We ran r2SCAN on YCuC (space group C2/m) and found that its nearest neighbours (C–C) is 1.36 Å, its nearest neighbours (Cu–C) is 2.33 Å and its nearest neighbours (Y–C) is 2.41 Å.
When Ac2HgS4 (space group C2/m) is calculated with r²SCAN+rVV10, the nearest neighbours (Hg–S) is 2.32 Å and the nearest neighbours (Ac–S) is 2.88 Å.
We ran r²SCAN+rVV10 on Na2HfBr6 (space group P-31m, No. 162) and found that its nearest neighbours (Hf–Br) is 2.62 Å and its nearest neighbours (Na–Br) is 2.91 Å.
When Mn6GaC (space group R-3, No. 148) is calculated with r2SCAN, the nearest neighbours (Mn–C) is 1.98 Å and the nearest neighbours (Mn–Ga) is 2.74 Å.
When Ba2Pd4SbAs3 (space group P-4m2, No. 115) is calculated with r2SCAN, the nearest neighbours (Pd–As) is 2.61 Å, the nearest neighbours (Pd–Sb) is 2.66 Å and the nearest neighbours (Ba–Pd) is 3.41 Å.
When Sc2SbSe (space group P4/mmm, No. 123) is calculated with r2SCAN, the nearest neighbours (Sc–Sb) is 2.85 Å and the nearest neighbours (Sc–Se) is 2.85 Å.
We ran r²SCAN+rVV10 on Ba3Ge4P6 (space group P21/m) and found that its nearest neighbours (Ge–P) is 2.31 Å and its nearest neighbours (Ba–P) is 3.15 Å.
When NaAt·2H2O (space group P-1, No. 2) is calculated with r²SCAN+rVV10, the nearest neighbours (O–H) is 0.97 Å, the nearest neighbours (Na–O) is 2.34 Å and the nearest neighbours (H–At) is 2.66 Å.